DFT results

Task: estimate the r2SCAN shifted to the HSE06 gap + SOC result for PaCsO3 (Pm-3m, no. 221).
Answer: refractive index at long wavelengths 2.01, electronic permittivity 4.04, refractive index at 589 nm 2.05, Abbe number 35, onset of direct absorption at 1 per μm 4.97 eV and calculated onset above band gap 0.86 eV

Q: What does DFT (r2SCAN) give for Ni2S3 (R-3c)?
A: The log moment slope with log volume is 5.32 and the hydrostatic bulk modulus is 111 GPa.

Q: What does r2SCAN+U give for MnV2SbO8 (Cmmm)?
A: The hole mass (along b) is 0.28 m_e and the hole mass (along c) is 0.69 m_e.

Q: What does DFT (r2SCAN) give for Mg6IrGa2 (P-62m)?
A: The permittivity at 633 nm (ε1) is -13 and the permittivity at 633 nm (ε2) is 28.

Task: estimate the DFT (r2SCAN) result for ZrTlLiF6 (P-31c, no. 163).
Answer: mean Bader basin volume (Li) 3.0 Å³, mean Bader basin volume (Tl) 32.1 Å³, mean Bader basin volume (Zr) 9.9 Å³ and mean Bader basin volume (F) 16.9 Å³

Q: What does DFT (r2SCAN) give for BaAuAl2 (R-3m)?
A: The interband ε2 (3 eV) is 9.5 and the interband ε2 (5 eV) is 6.1.

Q: What does DFT (r2SCAN) give for Al3Y2 (Immm, no. 71)?
A: The electrons per atom (filled shells, Y 4d) is 2.1, the band centre from the Fermi level (filled shells, Y 4d) is -1.52 eV, the electrons per atom (filled shells, Al 3p) is 2.3 and the band centre from the Fermi level (filled shells, Al 3p) is -2.53 eV.

Q: What does DFT (r2SCAN) give for PmLiSe2 (R-3m, no. 166)?
A: The nearest neighbours (Li–Se) is 2.88 Å and the nearest neighbours (Pm–Se) is 2.93 Å.

Task: estimate the DFT (r2SCAN) result for ZrAg2 (Cmcm).
Answer: mean spins with what they induce (Zr) 0.65 μB

Q: What does DFT (r2SCAN) give for PtPdAcO6 (P-31c, no. 163)?
A: The plasma frequency is 1.22 eV, the rms Fermi velocity is 1.17 ×10⁵ m/s, the resistivity times mean free path is 41.7 ×10⁻¹⁶ Ω m², the lowest plasma frequency is 1.19 eV, the highest plasma frequency is 1.27 eV and the resistivity times mean free path along best axis is 37.9 ×10⁻¹⁶ Ω m².

Q: What does r2SCAN+U shifted to the HSE06 gap give for CaNi2O4 (Pbcm)?
A: The calculated onset above band gap is 0.16 eV, the onset of direct absorption at 10 per μm is 1.95 eV, the direct absorption at 589 nm is 12 per μm and the efficiency of an ideal solar cell 0.5 μm thick by direct absorption is 24.8 %.

Task: estimate the r2SCAN shifted to the HSE06 gap result for Hg2CuCs3F9 (C2/m, no. 12).
Answer: refractive index at long wavelengths 1.66, electronic permittivity 2.76, refractive index at 589 nm 1.69, birefringence at long wavelengths 0.014, birefringence at 589 nm 0.018 and Abbe number 31

Q: What does DFT (r2SCAN) give for MgPd14Zn (P4/mmm)?
A: The electrons per atom (filled shells, Pd 4d) is 9.3, the band centre from the Fermi level (filled shells, Pd 4d) is -2.53 eV, the electrons per atom (filled shells, Zn 3d) is 10 and the band centre from the Fermi level (filled shells, Zn 3d) is -6.91 eV.

Task: estimate the r2SCAN+rVV10 result for SnEu2S4 (Pbam, no. 55).
Answer: electrons per atom (filled shells, Eu 5d) 1.5, electrons per atom (filled shells, Eu 4f) 6.8, band centre from the Fermi level (filled shells, Eu 4f) -0.24 eV, electrons per atom (filled shells, Sn 5s) 1.3, band centre from the Fermi level (filled shells, Sn 5s) -7.71 eV and electrons per atom (filled shells, Sn 5p) 1.8

Task: estimate the DFT (r2SCAN) result for Sc2GeP (R-3m, no. 166).
Answer: resistivity times mean free path along worst axis 56.6 ×10⁻¹⁶ Ω m²

Task: estimate the DFT (r2SCAN) result for FeZr6Sb2 (P-62m, no. 189).
Answer: mean Bader basin volume (Zr) 18.1 Å³, mean Bader basin volume (Fe) 23.0 Å³ and mean Bader basin volume (Sb) 30.9 Å³

Q: What does r2SCAN+rVV10 give for K3AsSe4 (Pnma, no. 62)?
A: The calculated least direct gap is 1.60 eV.

Task: estimate the DFT (r2SCAN) result for ZnMg2Ca (Cmcm, no. 63).
Answer: quadrupole coupling size (Zn) 11.6 MHz and highest NQR line (Zn) 3.36 MHz

Task: estimate the DFT (r2SCAN) result for Ta10Ge7 (P-31m, no. 162).
Answer: mean Bader charge (Ta) 0.85 e and mean Bader charge (Ge) -1.22 e

Q: What does r2SCAN+rVV10 shifted to the HSE06 gap give for CrRb4S4 (P42/nmc, no. 137)?
A: The refractive index at 589 nm (across c) is 2.13 and the refractive index at 589 nm (along c) is 2.06.

Q: What does hybrid DFT (HSE06) give for SnNiBa (P21/c, no. 14)?
A: The calculated band gap is 0.00 eV.

Q: What does DFT (r2SCAN) give for tetragonal TaO5P?
A: The distance to the next valence band is 0.00 eV.

Q: What does r2SCAN+U give for FeNiMg14O16 (Pmmm, no. 47)?
A: The bulk modulus is 170 GPa.

Task: estimate the r2SCAN+rVV10 result for C13H9ClN2O2 (P21).
Answer: nearest neighbours (H–O) 0.99 Å, nearest neighbours (C–H) 1.08 Å, nearest neighbours (C–O) 1.23 Å, nearest neighbours (N–N) 1.26 Å, nearest neighbours (C–C) 1.37 Å and nearest neighbours (C–Cl) 1.74 Å